Computed values

Q: What does PBEsol on HSE06 geometries give for Hf on Al's site next to Zr on Al's site in alpha-Al2O3 in R-3c (charge +1, spin 1/2, about C3 symmetry, nucleus: Al with 6 O at 1.81 to 2.01 Å, 3.65 Å from the atom with the most spin, mean of 3 alike)?
A: The ²⁷Al quadrupolar coupling constant is 2.48 MHz and the spin density integrated over the atom's Voronoi cell is 0.002 electrons.

Task: estimate the PBEsol on HSE06 geometries result for Na on Al's site in wurtzite AlN in P63mc (charge +1, spin 3/2, about C3v symmetry, nucleus: Al with 4 N at 1.87 to 1.88 Å, 1.88 Å from the atom with the most spin, mean of 6 alike).
Answer: ²⁷Al quadrupolar coupling constant 2.93 MHz and spin density integrated over the atom's Voronoi cell 0.000 electrons

Q: What does PBEsol on HSE06 geometries give for the Al_Si-O_C associate in 4H-carborundum in P63mc (4H polytype, charge 0, spin 1/2, on the hexagonal site of C and the quasi-cubic site of Si, about C1 symmetry, nucleus: Al with 1 O at 1.94 Å and 3 C at 1.95 to 1.97 Å, part of the defect, 3.31 Å from the atom with the most spin)?
A: The ²⁷Al quadrupolar coupling constant is 16.4 MHz and the spin density integrated over the atom's Voronoi cell is 0.024 electrons.